WZnAl2 [I-4m2], +2% biaxial strain in the (001) plane by HSE06 (remark: without LO-TO splitting) -> top zone-centre optical mode 329 1/cm
Cd$_{7}$Sn [#225] by HSE12 -> volume per atom 23 Å^3/atom
carbon diselenide [#64], under 4.5 GPa by HSE06+D3 -> lowest optical phonon frequency at Γ (imaginary shown as negative) 50.08 1/cm
In$_{2}$SnSe [#122] by LDA -> E$_{f}$ -0.2 eV/atom
ordered Sr$_{0.5}$Ca$_{0.5}$S$_{2}$ [#13] by LDA -> m$_{h}$* (harmonic average over directions) 0.547 m_e
BaIrSnO$_{6}$ [#149] by r2SCAN (remark: not the ground state; doubtful: the gap is so narrow that the bands may be crossed or inverted) -> computed band gap E$_{g}$ 0.1 eV
ordered Mg$_{0.8}$Cd$_{0.2}$Se [#160] by PET-MAD-S 1.6 (machine-learned potential) -> lowest optical phonon frequency at Γ (imaginary shown as negative) 31.08 1/cm, average lattice thermal conductivity at 300 K 9.021 W/mK, lattice thermal conductivity perpendicular to the c axis at 300 K 11.13 W/mK, directionally averaged lattice thermal conductivity at 300 K without isotope scattering 9.649 W/mK
orthorhombic TiPd martensite, +3.38% shear deformation between [001] and [100] by SevenNet-l3i5 (machine-learned potential) (remark: without LO-TO splitting) -> top zone-centre optical mode 197 1/cm